Simulation summary

DFT-PBEsol predicts that InCdGaF6 (space group P312) has an optical absorption threshold at 10 per micron of 3.220 eV, an optical reflectance for 589 nm light of 9.046 %, a RI at 589 nm of 1.860, a k (589 nm) of 0.000, a RI at 193 nm of 1.567 and a k (193 nm) of 0.871. DFT-r2SCAN predicts that Mg2LaTaO6 (space group R-3) (at 10 GPa) has an optical absorption threshold at 10 per micron of 5.106 eV, an optical reflectance for 589 nm light of 12.04 %, a RI at 589 nm of 2.062, a k (589 nm) of 0.000, a RI at 193 nm of 2.220 and a k (193 nm) of 0.948.